Computed values

r²SCAN on HSE06 geometries run on beta-Si3N4, Cr-on-Si substitution, charge -1, spin 3/2, about Cs symmetry, nucleus: Si with 4 N at 1.66 to 1.74 Å, 2.97 Å from the atom with the most spin, mean of 2 alike finished: spin-up minus spin-down electron count in the atom's Voronoi cell = 0.023 electrons
HSE06 on r²SCAN geometries run on amorphous InGaZnO4 of low density (4.75 g/cm³), Ga atom (bonded to 4 O at 1.83 to 1.90 Å), defect-free, quenched sample 4 (remark: such values missed their lab check; a learned potential made the glass) finished: ⁷¹Ga NMR quadrupolar coupling parameter C_Q = 20.1 MHz
HSE06-D3(BJ)//r²SCAN+rVV10 run on OH-terminated a-WO3 (4.1 OH/nm²) as a model for tungsten native oxide, reaction O-H* + RuCp2 → O-Ru(C5H5)* + CpH (RuCp2 = bis(cyclopentadienyl)ruthenium), 1.46 nm² cell (remark: not checked against measurements; one patch of a glass that a learned potential made) finished: ΔE_rxn (separated reactants → adsorbed products) = 0.02 eV
RPBE//rev-vdW-DF2 run on surface decomposition of SiH2Br* to SiH2* + Br* on the Si termination of NbSi2(10-12) (remark: not checked against measurements) finished: reaction energy for separately adsorbed reactants and products = -0.55 eV
ωB97M-V/C-PCM//B3LYP-D4 with no outer waters and a literature proton hydration energy run on aqueous half-reaction [Ni(OH)3(H2O)3] + e⁻ ⇌ [Ni(OH)3(H2O)3]⁻ (remark: the same calculation in ωB97M-V/SMD missed its lab check) finished: standard reduction potential on the SHE scale = 0.90 V
transition-state theory on r²SCAN+rVV10 (no better than guessing on published processes) run on clean W(110) vs. a-Si3N4 bearing 4.3 NH2/nm² and 4.3 NH/nm², initial uptake of triethylaluminium with no inhibitor, precursor at 10 Pa (remark: this method missed its lab check on sticking probabilities; first steps on ideal surfaces, not a film's selectivity; one patch of a glass that a learned potential made; the slab has a lower form; this approach missed its lab check on selectivity; uptake on W(110) may be too high) finished: log10[uptake rate on W(110) / uptake rate on Si3N4] at 150 °C = 0.0, log10[uptake rate on W(110) / uptake rate on Si3N4] at 250 °C = 0.1, log10[uptake rate on W(110) / uptake rate on Si3N4] at 350 °C = 0.6
transition-state theory on HSE06-D3(BJ)//r²SCAN+rVV10 run on a-SiO2 (4.1 OH/nm²), reaction Mo(CO)6 → Mo(CO)5* + CO at a full inhibitor layer of butanoic acid (bound by nPrCOOH + OH* → C4H7O2* + H2O; 3.4 per nm²), less one molecule per cell,, 1.45 nm² cell, gas at 10 Pa (remark: not checked against measurements; one patch of a glass that a learned potential made; the slab has a lower form; with estimated vibrations) finished: log10 of the rate constant from the adsorbed state in s⁻¹ at 250 °C = -0.6
DFT-r2SCAN run on V_O near the a-Al2O3/a-In3GaZn2O8 interface, 1.2 Å into the amorphous Al2O3 from interface 1, at a site bonded to 3 Al (remark: one site in one model; not converged with the cell's size; a lower structure may be missing; the same calculation in HSE06 missed its lab check) finished: U_eff (q = +1) = -2.24 eV